Q: What does PET-OMat-S (machine-learned potential) give for Cd4Mg4Se7Te in Pmm2?
A: The incompressibility is 43 GPa.

Q: What does DFT (r2SCAN) give for TiTaIrNi5 in Pmm2?
A: The Voigt–Reuss–Hill shear modulus is 116.4 GPa, the polycrystalline Young's modulus (Hill) is 300.5 GPa, the νH is 0.291, the longitudinal wave speed cL in a polycrystal is 5.710 km/s, the transverse wave speed cT in a polycrystalline solid is 3.102 km/s and the θD^el is 446.9 K.

Task: estimate the PET-OMAD-S (machine-learned potential) result for Al3B5N5As3 in P3m1 (remark: without LO-TO splitting).
Answer: maximum zone-center phonon frequency (no LO-TO splitting) 1064 1/cm

Task: estimate the rev-vdW-DF2 result for Bi2Ga2Se3Te3 in R3m.
Answer: formation enthalpy -0.25 eV atom⁻¹

Q: What does DFT (r2SCAN) give for Sc6ZnSe2 in #189?
A: The formation enthalpy is -0.83 eV atom⁻¹.

Q: What does PBEsol+DMFT give for Co3Ni in #194 (-2.4% uniaxial strain along [1-100])?
A: The maximum long-time d-shell magnetic moment in the paramagnetic phase is 0.853 μB, the largest instantaneous d-shell moment m_inst is 1.621 μB and the quasiparticle mass renormalization is 2.287.

Q: What does r2SCAN+rVV10 give for VSnS2Se2 in #12?
A: The magnetization M is 0.18 Bohr magnetons per atom.

Q: What does DFT-LDA give for LiNa2F4 in #227?
A: The atomic volume is 12.0 Å3/atom.